{"compound": "AgMg2InTe4", "space_group": "I-42m", "system": "interstitial H", "method": "r2SCAN+rVV10 with HSE06 band edges", "ε(-/+) − Ev [eV]": 1.18, "Ec − ε(-/+) [eV]": 0.88}
{"compound": "Ru₂CrSn intermetallic", "space_group": "No. 225", "system": "(111) surface plane, outermost layer half a layer of Ru, subsurface Cr", "method": "DFT-r2SCAN", "electron work function [eV]": 4.24}